Calculated properties

[r2SCAN] amorphous multicomponent oxide with In, Ga and Zn cations in a mole ratio of 2:2:1, In atom (bonded to 5 O and 1 H; to 5 O without the defect; 2.03 Å from the defect) at interstitial H (charge -1; as H on metal; nearest metals In at 1.9 Å, In at 2.0 Å, In at 2.8 Å, In at 3.1 Å and In at 3.4 Å) (remark: not checked against measurements; a learned potential made the glass; usually not the lowest form at this charge; without the cell's charged background, about 0.2 eV higher per unit of positive charge; with the core hole its sign may differ): In 1s XPS binding energy shift (initial-state approximation) referenced to the mean of all In sites in the defect-free film = -0.10 eV, initial-state indium 1s core-electron binding energy minus that of the same atom without the defect = -0.06 eV
[LDA] polar orthorhombic (Pca21) ZrO2, clamped to the polar phase's (001) plane at -2% biaxial strain, in its own lowest orientation (remark: not checked against measurements): shortest pseudocubic lattice parameter = 4.916 Å, intermediate pseudocubic lattice constant = 5.109 Å, maximum pseudocubic lattice parameter = 5.232 Å
[r2SCAN+rVV10] La+V co-substituted ZrO2 with the tetragonal P42/nmc structure (cation-site fractions: 6.25% La, 6.25% V), zero external stress, random alloy modelled by one Zr28La2V2O64 SQS: La effective coordination number = 7.8, mean bond length of lanthanum atoms = 2.421 Å, Zr effective coordination number = 6.5, mean bond length of zirconium atoms = 2.146 Å, V effective coordination number = 4.0, mean bond length of vanadium atoms = 1.740 Å
[TASK] undercoordinated Si atom with three Si neighbours near the interface of a ZrO2/SiO2 stack on Si(001), 0.7 Å deep in Si, interface 4, bottom Si(001)/SiO2 interface (remark: one site in one model; the same calculation in HSE06 failed its lab check): (0/-1) charge transition level above the Si VBM = 0.65 eV
[LDA on r2SCAN+rVV10 geometries] freestanding (001)-oriented HfO2 thin film 6 cation layers thick, cut from the ferroelectric orthorhombic Pca2_1 phase, polar along c, 1×2 in-plane supercell, 2 ion pairs adsorbed (OH⁻ on the positive side, H⁺ on the negative side), 2 substitutional dysprosium on hafnium sites and 1 oxygen vacancy per 52 Å² supercell, dopants in the cation plane nearest the negative polar surface (remark: not checked against measurements): solution energy (taking up bixbyite Dy2O3 and giving off monoclinic HfO2) = -0.634 eV per Dy
[r2SCAN+rVV10//rev-vdW-DF2] reaction 3 Ni2Si(s) + Ni(PF3)4(g) → 1/3 Ni5P4(s) + 8/3 Ni2P(s) + 3 SiF4(g) (remark: this method missed its lab check, putting depositions too far uphill): reaction energy (electronic) = -9.06 eV, reaction free energy at 200 °C with each gas at 1 bar = -10.42 eV, reaction free energy at 300 °C with each gas at 1 bar = -10.67 eV, reaction free energy at 400 °C with each gas at 1 bar = -10.92 eV
[transition-state theory on optB88-vdW//r2SCAN+rVV10 (no better than guessing on published processes)] adsorbate-free W(110) against non-crystalline Si3N4 with 4.3 NH2 and 4.3 NH per square nanometre, initial uptake of (tert-butylimido)tris(dimethylamido)tantalum with no inhibitor, precursor partial pressure 10 Pa (remark: r2SCAN+rVV10 missed its lab check on sticking probabilities; first steps on ideal surfaces, not a film's selectivity; one patch of a glass that a learned potential made; the slab has a lower form; this approach missed its lab check on selectivity; uptake on W(110) may be too high): log10 of the uptake rate ratio of W(110) to Si3N4 at 150 °C = 0.0, log10 of the uptake rate ratio of W(110) to Si3N4 at 250 °C = 0.8, log10 of the uptake rate ratio of W(110) to Si3N4 at 350 °C = 1.9
[PBEsol ΔSCF on r2SCAN+rVV10 geometries] clean monoclinic HfO2(-111) slab, O atom (in ClMoO2; bonded to Mo, and to Hf of the surface; O-Mo 1.72 Å, O-surface Hf 2.29 Å) of the adsorbed product of the step MoO2Cl2 → MoO2Cl* + Cl*, adsorbate coverage of 0.76 per nm² (remark: not checked against measurements; the product may have lower forms): ΔBE(O 1s) vs. O bonded to Mo in MoO2Cl2(g) = -1.46 eV
[r2SCAN] monoclinic ordered Ga0.125Al0.875N (No. 8), Ru(Ga) defect, alloy with ordered site occupancies (remark: the spin is unsure): μ_Ru in the PAW sphere at defect charge state q = +2 = 0.65 Bohr magnetons, μ_Ru in the PAW sphere at defect charge state q = 0 = 0.68 Bohr magnetons, μ_Ru in the PAW sphere at defect charge state q = -2 = 2.12 Bohr magnetons
[RPBE] tetragonal WSi2 (tungsten silicide) (No. 139), C11b structure, (110)[1-11] shear at a constant hydrostatic pressure of 8 GPa, other stress components relaxed, stress and strain relative to the hydrostatic state: true stress in shear at 21% strain = 28.6 GPa, true stress in shear at 24.5% strain = 29.3 GPa, true stress in shear at 28% strain = 28.5 GPa
[r2SCAN+rVV10] non-crystalline Ta2O5 with 4.7 surface OH groups per square nanometer, bis(ethylcyclopentadienyl)ruthenium adsorbed on a full inhibitor layer of aniline (bound by aniline + OH* → C6H6N* + H2O; 3.9 per nm²), 1.27 nm² of surface per supercell (remark: not checked against measurements; one patch of a glass that a learned potential made; the slab has a lower form): molecular ΔE_ads (negative for binding) = -0.71 eV
[B2GP-PLYP-D3(BJ)//ωB97X-D3(BJ)] reaction MoF4(OH)(g) → MoF3(OH)(g) + F(g) (remark: not checked against measurements): BDE(0 K) = 4.33 eV
[r2SCAN+rVV10] a shorted capacitor of wurtzite Al0.67Sc0.33N (0001) between Ti-ended TiN(111) electrodes, 8 cation planes thick, ordered alloy with zigzag chains of the rarer cation, rock-salt TiN strained to fit the film, single domain, with 1/3 N added for each outermost cation at its top interface, polarized toward the top interface, at the interface that the polarization points toward (remark: not checked against measurements; the electrode is strained by up to 5.6%): density of atomic contacts across the interface between film-side Al and electrode-side Ti = 14.5 per nm², shortest Al(film)–Ti(electrode) distance = 3.29 Å, average Al–Ti contact length (Al in the film, Ti in the electrode) = 3.31 Å
[HSE06] aluminum–silicon co-doped tetragonal Hf0.5Zr0.5O2 (P42/nmc), on 12.5% and 6.25% of cation sites respectively, with 3.12% of O sites vacant as compensation, zero external stress, random alloy modelled by one Hf13Zr13Al4Si2O62 SQS (remark: not checked against measurements; the tetragonal cell is distorted, and is tetragonal only on average): shortest pseudocubic lattice parameter = 5.006 Å, intermediate pseudocubic lattice constant = 5.052 Å, maximum pseudocubic lattice parameter = 5.221 Å
[RPBE-D3//r2SCAN+rVV10] SiMe3(OEt) adsorbed on amorphous SiO2 with 4.1 Si-CH3 per nm², 0.69 intact molecules per nm² (remark: not checked against measurements; one small patch, and a learned potential made the glass): electronic adsorption energy ΔE_ads, exothermic negative = -0.56 eV
[ωB97M-V//ωB97X-D3(BJ)] reaction IrClBr3(g) → IrBr3(g) + Cl(g) (remark: not checked against measurements; a ground state's spin is unsure): BDE(0 K) = 2.21 eV
[r2SCAN] rhombohedral lanthanum aluminum oxide (No. 167), Mg(Al) defect, q = -1 (remark: such values missed their lab check, which had only other elements): initial-state La 3d core-level shift (CLS) in binding energy vs. pristine bulk, mean over 2 atoms 3.2 Å from the defect centre = -0.11 eV, initial-state La 3d core-level shift (CLS) in binding energy vs. pristine bulk, mean over 6 atoms 3.3 Å from the defect centre = -0.16 eV, initial-state Al 2p core-level shift (CLS) in binding energy vs. pristine bulk, mean over 2 atoms 3.8 Å from the defect centre = -0.25 eV
[rev-vdW-DF2] Mo(cyclo[CCHCHCHCHCH])(C6H6) adsorbed on Mo/N-terminated β-Mo2N(001): Bader charge on the adsorbate (net) = -1.54 e, ΔΦ_ads at an area of 1.62 nm² per adsorbate = -0.44 eV, highest harmonic vibrational frequency of the adsorbate = 3069 cm-1
[optB88-vdW//rev-vdW-DF2] adsorbed Si2H6 on Sc–Si-terminated ScSi(010) (lattice constants ordered c < a < b) (remark: the same calculation in rev-vdW-DF2 missed its lab check on binding energies): harmonic Gibbs free energy of adsorption at 10 Pa and 200 °C = -0.63 eV, harmonic Gibbs free energy of adsorption at 10 Pa and 300 °C = -0.36 eV, harmonic Gibbs free energy of adsorption at 10 Pa and 400 °C = -0.10 eV
[PBEsol (partly with r2SCAN force constants) + T-matrix and Boltzmann transport] α-Al2O3 (R-3c), C on O's site, charge +4, C relaxed off the site, like an interstitial beside a vacancy, no free-carrier scattering, 1e20 defects/cm³, 300 K, relaxation-time approximation (remark: the same calculation in r2SCAN missed its lab check on dopants that give free carriers; the defect's scattering is probably a little low): phonon frequency at 50% cumulative lattice thermal conductivity = 3.5 THz, Λ_ph at 50% cumulative κ_ph = 72 nm
[r2SCAN-D4/SMD//B3LYP-D4 with no outer waters] aqueous conversion of [As(C4H3O6)(OH)3]⁻ (octahedral, singlet, ligand bound by 2 alcohol O and 1 carboxyl O, protonated at carboxyl O) to [As(C4H4O6)(OH)4]⁻ (octahedral, singlet, ligand bound by 2 alcohol O, protonated at carboxyl O ×2), balanced by liquid water; ligand, in any protonation state: L-tartrate (remark: not checked against measurements): standard Gibbs free energy change at 25 °C = 10.2 kJ/mol
[LAK on r2SCAN geometries] F-43m SiGe containing 2.2×10²⁰ cm⁻³ of Sb_Ge defects (0.926% of Ge sites), ordered alloy, periodically repeated neutral dopants, lattice constants fixed at the undoped r2SCAN values, no SOC (remark: the same calculation in HSE06 missed its lab check): computed electron-induced band gap change in the pristine host (jellium model, equal carrier density) = -0.001 eV, optical effective mass of the undoped host with the same number of electrons added in a jellium background = 0.319 m_e, unscreened ω_p of the jellium-compensated pristine host at equal electron concentration = 0.968 eV
[PBE0-D3(BJ)//ωB97X-D3(BJ)] pre-reaction complex of the gas-phase oxidative addition Co(CO)2(NO) + CH3CH2I → Co(C2H5)I(CO)2(NO), multiplicity = 1 (remark: not checked against measurements; spin-contaminated): 298 K enthalpy referenced to the isolated reactants = -71.2 kJ/mol
[B3LYP-D4/C-PCM with no outer waters] [Si(C2H3O2)2(OH)3]⁻ dissolved in water, trigonal bipyramidal, singlet, ligand bound by 2 carboxyl O; ligand, in any protonation state: acetate: d_min(Si–O_carboxyl) = 1.841 Å, greatest interatomic distance between silicon and a carboxyl oxygen bonded to it = 1.879 Å, min. bond length (Si-OH) = 1.656 Å, maximum Si–O bond length to a hydroxide ligand = 1.670 Å